First-principles data

1. CsLa₅Te₈ (C2/m, no. 12): r2SCAN+rVV10 total magnetic moment per atom 0.0 μB/atom
2. LiH (lithium hydride) (P6₃/mmc, no. 194): r2SCAN+D4 total magnetic moment per atom 0.0 μB/atom
3. LaCuP₂ (P4/nmm, no. 129): r2SCAN+rVV10 total magnetic moment per atom 0.0 μB/atom
4. RaPtF₆ (R3̄, no. 148): DFT (r2SCAN) total magnetic moment per atom 0.0 μB/atom
5. Ac₂MgGeO₆ (Fm3̄m, no. 225): DFT (r2SCAN) total magnetic moment per atom 0.0 μB/atom
6. TlHg₅Cl₁₁ (C2/m, no. 12): r2SCAN+rVV10 total magnetic moment per atom 0.0 μB/atom
7. antifluorite potassium hexachloroplatinate(IV): DFT (r2SCAN) total magnetic moment per atom 0.0 μB/atom
8. CaLuPd₂ (Fm3̄m, no. 225): DFT-PBEsol total magnetic moment per atom 0.0 μB/atom